DFT results

| Crystal | System | Method | Si-P Wiberg bond order (bond to the leaving group) | net atomic charge of the silicon centre from intrinsic atomic orbitals [e] | IAO charge on the leaving P [e] |
|---|---|---|---|---|---|
| the intermediate in the aqueous oxidation of the Si-P bond of SiH2(OH)-PH2 (a cluster model of phosphorus-doped silicon) by ClO⁻ | 3 further explicit waters, etchant at 1 mol/L, multistep oxidation; at this point: adduct | ωB97M-V/SMD//B3LYP-D4 | 0.90 | 1.00 | -0.23 |